{"compound": "Ruddlesden–Popper (RP) compound Sr₃Zr₂O₇", "system": "(001) film at 0% biaxial strain, space group Cmc21, the ideal Ruddlesden-Popper cell's axes a ≤ b, single domain at 0 K and fixed strain", "method": "DFT (PBEsol)", "remark": "not checked against measurements", "out-of-plane dielectric constant between fields of ±1 MV/cm": 19.1, "out-of-plane ΔP at 1 MV/cm [μC cm⁻²]": 1.60, "electrostatic energy density stored at 1 MV/cm along the film normal [J/cm³]": 0.80}
{"compound": "Sc-doped anatase TiO₂ with 1 Sc on the Ti sublattice and 1 Li at interstitial sites per 8 f.u.", "system": "lowest arrangement found, stress-free, space group P1, the ideal anatase cell's axes a ≤ b, single domain at 0 K and fixed strain", "method": "r2SCAN+rVV10 with PBEsol's Born charges and ε∞", "remark": "this method missed its lab check; functionals give different space groups; the cell is polar, so this may be a frozen ferroelectric's response", "large-signal ε_r (E ∥ b, ±1 MV/cm)": 102, "induced polarization along b at 1 MV/cm (stiffer sense) [μC cm⁻²]": 7.92, "ESD at 1 MV/cm along b (stiffer bias polarity) [J/cm³]": 3.17, "b-axis polarisation at 1 MV/cm relative to zero field (softer sense) [μC cm⁻²]": 9.91, "b-axis energy storage density (ESD) at 1 MV/cm in the softer sense [J/cm³]": 3.18}
{"compound": "Be/W co-substituted rutile TiO₂ (1 Be and 1 W per 8 f.u., each replacing one Ti)", "system": "lowest arrangement found, stress-free, space group P1, the ideal rutile cell's axes a ≤ b, single domain at 0 K and fixed strain", "method": "DFT-LDA", "remark": "the same calculation in r2SCAN+rVV10 missed its lab check; the rutile cell is partly reconstructed; the cell is polar, so this may be a frozen ferroelectric's response; undoped rutile TiO2 comes out much too soft", "large-signal ε_r (E ∥ b, ±1 MV/cm)": 73.6, "induced polarization along b at 1 MV/cm (stiffer sense) [μC cm⁻²]": 6.25, "ESD at 1 MV/cm along b (stiffer bias polarity) [J/cm³]": 3.10, "b-axis polarisation at 1 MV/cm relative to zero field (softer sense) [μC cm⁻²]": 6.60, "b-axis energy storage density (ESD) at 1 MV/cm in the softer sense [J/cm³]": 3.33}
{"compound": "SrTiO₃/SrSnO₃ superlattice (perovskite structure, (111) orientation)", "system": "3 and 1 cation planes in turn, stress-free, space group C2/m, pseudocubic axes a ≤ b ≤ c, single domain at 0 K and fixed strain", "method": "DFT-LDA", "remark": "the same calculation in r2SCAN+rVV10 missed its lab check; its symmetry isn't settled; omits the quantum motion that keeps real SrTiO3 non-polar", "ε_r (E ⊥ layers, between ±1 MV/cm)": 49.4, "out-of-plane ΔP at E = 1 MV/cm [μC cm⁻²]": 4.29, "stored energy density ∫E dP from 0 to 1 MV/cm normal to the layers [J/cm³]": 2.13}
{"compound": "rutile TiO2 with 1 Hf for Ti in 16 formula units", "system": "stress-free, space group Fmmm, the ideal rutile cell's axes a ≤ b, single domain at 0 K and fixed strain", "method": "r2SCAN+rVV10 with PBEsol's Born charges and ε∞", "remark": "this method missed its lab check; functionals disagree on whether it's polar; undoped rutile TiO2 comes out much too soft", "large-signal ε_r (E ∥ b, ±1 MV/cm)": 227, "electric-field-induced polarisation in the b direction under 1 MV/cm [μC cm⁻²]": 19.98, "volumetric capacitive energy density at 1 MV cm⁻¹ along b [J/cm³]": 7.45}
{"compound": "anatase TiO₂ co-doped with 1 La on Ti and 1 F on O sites per 8 formula units", "system": "lowest arrangement found, stress-free, space group Cm, the ideal anatase cell's axes a ≤ b, single domain at 0 K and fixed strain", "method": "r2SCAN+rVV10 with PBEsol's Born charges and ε∞", "remark": "this method missed its lab check; functionals give different space groups; the cell is polar, so this may be a frozen ferroelectric's response", "large-signal ε_r (E ∥ b, ±1 MV/cm)": 103, "electric-field-induced polarisation in the b direction under 1 MV/cm [μC cm⁻²]": 9.00, "volumetric capacitive energy density at 1 MV cm⁻¹ along b [J/cm³]": 3.63}
{"compound": "rutile TiO₂–SnO₂ with (101) superlattice ordering", "system": "2 and 1 cation planes in turn, stress-free, space group P21/c, the ideal rutile cell's axes, single domain at 0 K and fixed strain", "method": "r2SCAN+rVV10 with PBEsol's Born charges and ε∞", "remark": "this method missed its lab check; the rutile cell can't hold a distortion that may lower it; undoped rutile TiO2 comes out much too soft", "ε_r (E ⊥ layers, between ±1 MV/cm)": 30.6, "out-of-plane ΔP at E = 1 MV/cm [μC cm⁻²]": 2.62, "stored energy density ∫E dP from 0 to 1 MV/cm normal to the layers [J/cm³]": 1.30}
{"compound": "Hf-substituted anatase TiO₂ (1 Hf on Ti sites per 8 formula units)", "system": "stress-free, space group P-42m, the ideal anatase cell's axes a ≤ b, single domain at 0 K and fixed strain", "method": "r2SCAN+rVV10 with PBEsol's Born charges and ε∞", "remark": "this method missed its lab check", "large-signal ε_r (E ∥ b, ±1 MV/cm)": 67.7, "electric-field-induced polarisation in the b direction under 1 MV/cm [μC cm⁻²]": 5.91, "volumetric capacitive energy density at 1 MV cm⁻¹ along b [J/cm³]": 2.86}
{"compound": "C-substituted anatase TiO₂ (1 C on Ti sites per 8 formula units)", "system": "stress-free, space group P1, the ideal anatase cell's axes a ≤ b, single domain at 0 K and fixed strain", "method": "DFT (PBEsol)", "remark": "the same calculation in r2SCAN+rVV10 missed its lab check; the cell is polar, so this may be a frozen ferroelectric's response", "large-signal ε_r (E ∥ b, ±1 MV/cm)": 44.5, "induced polarization along b at 1 MV/cm (stiffer sense) [μC cm⁻²]": 3.54, "ESD at 1 MV/cm along b (stiffer bias polarity) [J/cm³]": 1.72, "b-axis polarisation at 1 MV/cm relative to zero field (softer sense) [μC cm⁻²]": 4.17, "b-axis energy storage density (ESD) at 1 MV/cm in the softer sense [J/cm³]": 2.12}
{"compound": "rutile TiO₂ with 2 Ti replaced by Sb and 2 O by N in a supercell of 8 formula units", "system": "lowest arrangement found, stress-free, space group Imm2, the ideal rutile cell's axes a ≤ b, single domain at 0 K and fixed strain", "method": "r2SCAN+rVV10 with PBEsol's Born charges and ε∞", "remark": "this method missed its lab check; functionals disagree on whether it's polar; the cell is polar, so this may be a frozen ferroelectric's response; undoped rutile TiO2 comes out much too soft", "large-signal ε_r (E ∥ b, ±1 MV/cm)": 155, "electric-field-induced polarisation in the b direction under 1 MV/cm [μC cm⁻²]": 13.65, "volumetric capacitive energy density at 1 MV cm⁻¹ along b [J/cm³]": 4.83}
{"compound": "rutile TiO2 with 1 Ga for Ti and 1 interstitial Li in 8 formula units", "system": "lowest arrangement found, stress-free, space group P-1, the ideal rutile cell's axes a ≤ b, single domain at 0 K and fixed strain", "method": "DFT (PBEsol)", "remark": "the same calculation in r2SCAN+rVV10 missed its lab check; undoped rutile TiO2 comes out much too soft", "large-signal ε_r (E ∥ b, ±1 MV/cm)": 157, "electric-field-induced polarisation in the b direction under 1 MV/cm [μC cm⁻²]": 13.85, "volumetric capacitive energy density at 1 MV cm⁻¹ along b [J/cm³]": 5.29}
{"compound": "perovskite KTaO3", "system": "(001) film at +1% biaxial strain, space group Amm2, pseudocubic axes a ≤ b, single domain at 0 K and fixed strain", "method": "r2SCAN+rVV10 with PBEsol's Born charges and ε∞", "remark": "this method missed its lab check; the cell is polar, so this may be a frozen ferroelectric's response; the soft mode is very sensitive to the pseudopotentials", "out-of-plane dielectric constant between fields of ±1 MV/cm": 80.4, "out-of-plane ΔP at 1 MV/cm [μC cm⁻²]": 7.03, "electrostatic energy density stored at 1 MV/cm along the film normal [J/cm³]": 3.33}
{"compound": "perovskite-phase SrHfO₃ with 1 calcium substituted for hafnium and 1 oxygen vacancy for every 8 formula units", "system": "lowest arrangement found, stress-free, space group P1, pseudocubic axes a ≤ b ≤ c, single domain at 0 K and fixed strain", "method": "r2SCAN+rVV10 with PBEsol's Born charges and ε∞", "remark": "not checked against measurements", "differential permittivity along a averaged over fields from −1 to +1 MV/cm": 30.2, "induced polarization along the a axis at 1 MV/cm for the stiffer field polarity [μC cm⁻²]": 2.58, "capacitive energy density at an a-axis electric field of 1 MV/cm with the stiffer polarity [J/cm³]": 1.30, "electric-field-induced polarisation at 1 MV/cm along the softer of the ±a directions [μC cm⁻²]": 2.59, "a-axis stored energy density U at 1 MV/cm for the softer polarity [J/cm³]": 1.28}
{"compound": "rutile cell of 16 TiO₂ formula units with 1 Ti replaced with Pb and 1 O atom removed", "system": "lowest arrangement found, stress-free, space group Cm, the ideal rutile cell's axes a ≤ b, single domain at 0 K and fixed strain", "method": "DFT-LDA", "remark": "the same calculation in r2SCAN+rVV10 missed its lab check; the rutile cell is partly reconstructed; the rutile cell can't hold a distortion that may lower it; the cell is polar, so this may be a frozen ferroelectric's response; undoped rutile TiO2 comes out much too soft", "dielectric constant along c between fields of ±1 MV/cm": 193, "P(1 MV/cm) − P(0) along c in the stiffer sense [μC cm⁻²]": 14.33, "W_st at 1 MV/cm (along c, stiffer sense) [J/cm³]": 6.36, "P(1 MV/cm) − P(0) along c in the softer sense [μC cm⁻²]": 19.75, "energy storage density at 1 MV/cm in the softer direction along the c axis [J/cm³]": 8.72}
{"compound": "Sr-doped anatase TiO₂ with 1 Sr on the Ti sublattice and 2 H at interstitial sites per 16 f.u.", "system": "lowest arrangement found, stress-free, space group C2, the ideal anatase cell's axes a ≤ b, single domain at 0 K and fixed strain", "method": "DFT-LDA", "remark": "the same calculation in r2SCAN+rVV10 missed its lab check", "large-signal ε_r (E ∥ b, ±1 MV/cm)": 39.2, "induced polarization along b at 1 MV/cm (stiffer sense) [μC cm⁻²]": 3.37, "ESD at 1 MV/cm along b (stiffer bias polarity) [J/cm³]": 1.67, "b-axis polarisation at 1 MV/cm relative to zero field (softer sense) [μC cm⁻²]": 3.40, "b-axis energy storage density (ESD) at 1 MV/cm in the softer sense [J/cm³]": 1.70}
{"compound": "Ruddlesden-Popper Sr4Ti3O10", "system": "(001) film at -1% biaxial strain, space group Cmce, the ideal Ruddlesden-Popper cell's axes a ≤ b, single domain at 0 K and fixed strain", "method": "r2SCAN+rVV10 with PBEsol's Born charges and ε∞", "remark": "this method missed its lab check", "out-of-plane dielectric constant between fields of ±1 MV/cm": 42.7, "out-of-plane ΔP at 1 MV/cm [μC cm⁻²]": 3.69, "electrostatic energy density stored at 1 MV/cm along the film normal [J/cm³]": 1.84}
{"compound": "perovskite polymorph of LaLuO₃", "system": "(001) film at -2% biaxial strain, space group P21/m, pseudocubic axes a ≤ b, single domain at 0 K and fixed strain", "method": "r2SCAN+rVV10 with PBEsol's Born charges and ε∞", "remark": "not checked against measurements", "out-of-plane dielectric constant between fields of ±1 MV/cm": 31.6, "out-of-plane ΔP at 1 MV/cm [μC cm⁻²]": 2.71, "electrostatic energy density stored at 1 MV/cm along the film normal [J/cm³]": 1.37}
{"compound": "perovskite KNbO3", "system": "(001) film at +3% biaxial strain, space group Amm2, pseudocubic axes a ≤ b, single domain at 0 K and fixed strain", "method": "DFT-LDA", "remark": "the same calculation in r2SCAN+rVV10 missed its lab check; the cell is polar, so this may be a frozen ferroelectric's response", "out-of-plane dielectric constant between fields of ±1 MV/cm": 49.8, "out-of-plane ΔP at 1 MV/cm [μC cm⁻²]": 4.32, "electrostatic energy density stored at 1 MV/cm along the film normal [J/cm³]": 2.16}
{"compound": "In-doped anatase TiO₂ with 2 In on the Ti sublattice and 2 Li at interstitial sites per 8 f.u.", "system": "lowest arrangement found, stress-free, space group P1, the ideal anatase cell's axes a ≤ b, single domain at 0 K and fixed strain", "method": "r2SCAN+rVV10 with PBEsol's Born charges and ε∞", "remark": "this method missed its lab check", "differential permittivity along a averaged over fields from −1 to +1 MV/cm": 36.6, "induced polarization along the a axis at 1 MV/cm for the stiffer field polarity [μC cm⁻²]": 3.13, "capacitive energy density at an a-axis electric field of 1 MV/cm with the stiffer polarity [J/cm³]": 1.56, "electric-field-induced polarisation at 1 MV/cm along the softer of the ±a directions [μC cm⁻²]": 3.18, "a-axis stored energy density U at 1 MV/cm for the softer polarity [J/cm³]": 1.58}
{"compound": "TiO₂ (anatase, 16 f.u.) with Ti partially replaced by 1 Ba and 2 Ta", "system": "lowest arrangement found, stress-free, space group P1, the ideal anatase cell's axes a ≤ b, single domain at 0 K and fixed strain", "method": "r2SCAN+rVV10 with PBEsol's Born charges and ε∞", "remark": "this method missed its lab check; the cell is polar, so this may be a frozen ferroelectric's response", "large-signal ε_r (E ∥ b, ±1 MV/cm)": 43.5, "induced polarization along b at 1 MV/cm (stiffer sense) [μC cm⁻²]": 3.67, "ESD at 1 MV/cm along b (stiffer bias polarity) [J/cm³]": 1.82, "b-axis polarisation at 1 MV/cm relative to zero field (softer sense) [μC cm⁻²]": 3.86, "b-axis energy storage density (ESD) at 1 MV/cm in the softer sense [J/cm³]": 1.93}
{"compound": "8-formula-unit CaTiO₃ perovskite supercell with 2 Sn substituted for Ti", "system": "one quasi-random cell, stress-free, space group P21, pseudocubic axes a ≤ b ≤ c, single domain at 0 K and fixed strain", "method": "r2SCAN+rVV10 with PBEsol's Born charges and ε∞", "remark": "this method missed its lab check; r2SCAN+rVV10 overestimates undoped CaTiO3's permittivity", "large-signal ε_r (E ∥ b, ±1 MV/cm)": 117, "electric-field-induced polarisation in the b direction under 1 MV/cm [μC cm⁻²]": 10.31, "volumetric capacitive energy density at 1 MV cm⁻¹ along b [J/cm³]": 3.21}
{"compound": "perovskite-type SrTiO₃ in which tantalum replaces 1 of the titanium atoms and nitrogen replaces 1 of the oxygen atoms in 4 formula units", "system": "lowest arrangement found, stress-free, space group P4, pseudocubic axes a ≤ b ≤ c, single domain at 0 K and fixed strain", "method": "r2SCAN+rVV10 with PBEsol's Born charges and ε∞", "remark": "this method missed its lab check; the cell is polar, so this may be a frozen ferroelectric's response; omits the quantum motion that keeps real SrTiO3 non-polar", "large-signal ε_r (E ∥ b, ±1 MV/cm)": 133, "electric-field-induced polarisation in the b direction under 1 MV/cm [μC cm⁻²]": 11.72, "volumetric capacitive energy density at 1 MV cm⁻¹ along b [J/cm³]": 5.18}
{"compound": "MgO in the rock-salt structure with Be occupying 1 of the 16 Mg sites in the cell", "system": "(001) film at -1% biaxial strain, space group Cm, pseudocubic axes a ≤ b, single domain at 0 K and fixed strain", "method": "DFT (PBEsol)", "remark": "not checked against measurements; r2SCAN+rVV10 misses the rise in permittivity seen in real (Be,Mg)O films", "out-of-plane dielectric constant between fields of ±1 MV/cm": 11.5, "induced OOP polarization at 1 MV/cm (dielectrically stiffer sense) [μC cm⁻²]": 0.93, "out-of-plane energy storage density at 1 MV/cm (stiffer polarity) [J/cm³]": 0.46}
{"compound": "rock-salt MgO with 4 Be for Mg in 16 formula units", "system": "one quasi-random cell, (001) film at +1% biaxial strain, space group P1, pseudocubic axes a ≤ b, single domain at 0 K and fixed strain", "method": "DFT (PBEsol)", "remark": "not checked against measurements; r2SCAN+rVV10 misses the rise in permittivity seen in real (Be,Mg)O films", "out-of-plane dielectric constant between fields of ±1 MV/cm": 9.83, "out-of-plane ΔP at 1 MV/cm [μC cm⁻²]": 0.78, "electrostatic energy density stored at 1 MV/cm along the film normal [J/cm³]": 0.39}
{"compound": "anatase phase of TiO₂", "system": "(112) film at -1% biaxial strain, space group C2/c, the ideal anatase cell's axes a ≤ b, single domain at 0 K and fixed strain", "method": "r2SCAN+rVV10 with PBEsol's Born charges and ε∞", "remark": "this method missed its lab check", "out-of-plane dielectric constant between fields of ±1 MV/cm": 52.2, "out-of-plane ΔP at 1 MV/cm [μC cm⁻²]": 4.54, "electrostatic energy density stored at 1 MV/cm along the film normal [J/cm³]": 2.26}
{"compound": "rutile cell of 16 TiO₂ formula units with 2 Ti replaced with Al and 1 O atom removed", "system": "lowest arrangement found, (110) film clamped to the lattice of IrO2, space group Cm, the ideal rutile cell's axes a ≤ b, single domain at 0 K and fixed strain", "method": "DFT-LDA", "remark": "the same calculation in r2SCAN+rVV10 missed its lab check; the rutile cell can't hold a distortion that may lower it; for one orientation of the dopants; the cell is polar, so this may be a frozen ferroelectric's response; undoped rutile TiO2 comes out much too soft", "out-of-plane dielectric constant between fields of ±1 MV/cm": 47.6, "induced OOP polarization at 1 MV/cm (dielectrically stiffer sense) [μC cm⁻²]": 4.08, "out-of-plane energy storage density at 1 MV/cm (stiffer polarity) [J/cm³]": 2.02}
{"compound": "MgO in the rock-salt structure with Be occupying 1 of the 16 Mg sites in the cell", "system": "(111) film clamped to the lattice of VN, space group Cm, pseudocubic axes a ≤ b ≤ c, single domain at 0 K and fixed strain", "method": "r2SCAN+rVV10 with PBEsol's Born charges and ε∞", "remark": "not checked against measurements; r2SCAN+rVV10 misses the rise in permittivity seen in real (Be,Mg)O films", "out-of-plane dielectric constant between fields of ±1 MV/cm": 9.91, "induced OOP polarization at 1 MV/cm (dielectrically stiffer sense) [μC cm⁻²]": 0.79, "out-of-plane energy storage density at 1 MV/cm (stiffer polarity) [J/cm³]": 0.39}
{"compound": "perovskite polymorph of SrTiO₃", "system": "(111) film clamped to the lattice of SrRuO3, space group C2/c, pseudocubic axes a ≤ b ≤ c, single domain at 0 K and fixed strain", "method": "DFT-LDA", "remark": "the same calculation in r2SCAN+rVV10 missed its lab check; functionals disagree on whether it's polar; its symmetry isn't settled; omits the quantum motion that keeps real SrTiO3 non-polar", "out-of-plane dielectric constant between fields of ±1 MV/cm": 281, "out-of-plane ΔP at 1 MV/cm [μC cm⁻²]": 24.81, "electrostatic energy density stored at 1 MV/cm along the film normal [J/cm³]": 6.56}
{"compound": "rutile TiO₂–SnO₂ with (100) superlattice ordering", "system": "1 and 1 cation planes in turn, stress-free, space group Cmm2, the ideal rutile cell's axes, single domain at 0 K and fixed strain", "method": "r2SCAN+rVV10 with PBEsol's Born charges and ε∞", "remark": "this method missed its lab check; the cell is polar, so this may be a frozen ferroelectric's response; undoped rutile TiO2 comes out much too soft", "ε_r (E ⊥ layers, between ±1 MV/cm)": 21.6, "out-of-plane ΔP at E = 1 MV/cm [μC cm⁻²]": 1.82, "stored energy density ∫E dP from 0 to 1 MV/cm normal to the layers [J/cm³]": 0.91}
{"compound": "perovskite polymorph of CaTiO₃", "system": "(110) film at +2% biaxial strain, space group Pna21, pseudocubic axes a ≤ b, single domain at 0 K and fixed strain", "method": "DFT-LDA", "remark": "the same calculation in r2SCAN+rVV10 missed its lab check; the cell is polar, so this may be a frozen ferroelectric's response; r2SCAN+rVV10 overestimates undoped CaTiO3's permittivity", "out-of-plane dielectric constant between fields of ±1 MV/cm": 138, "out-of-plane ΔP at 1 MV/cm [μC cm⁻²]": 12.17, "electrostatic energy density stored at 1 MV/cm along the film normal [J/cm³]": 5.74}
{"compound": "TiO₂:Zn,H (rutile, 1 Zn_Ti + 2 H_i in 8 f.u.)", "system": "lowest arrangement found, stress-free, space group Cm, the ideal rutile cell's axes a ≤ b, single domain at 0 K and fixed strain", "method": "DFT-LDA", "remark": "the same calculation in r2SCAN+rVV10 missed its lab check; undoped rutile TiO2 comes out much too soft", "dielectric constant along c between fields of ±1 MV/cm": 82.2, "field-induced polarization at 1 MV/cm along the c axis [μC cm⁻²]": 7.19, "energy-storage density W at E = 1 MV/cm (E ∥ c) [J/cm³]": 3.56}
{"compound": "rutile cell of 8 TiO₂ formula units with 2 Ti replaced with Al and 1 O atom removed", "system": "lowest arrangement found, (101) film at 0% biaxial strain, space group Cm, the ideal rutile cell's axes, single domain at 0 K and fixed strain", "method": "DFT (PBEsol)", "remark": "the same calculation in r2SCAN+rVV10 missed its lab check; undoped rutile TiO2 comes out much too soft", "out-of-plane dielectric constant between fields of ±1 MV/cm": 65.8, "induced OOP polarization at 1 MV/cm (dielectrically stiffer sense) [μC cm⁻²]": 5.52, "out-of-plane energy storage density at 1 MV/cm (stiffer polarity) [J/cm³]": 2.68}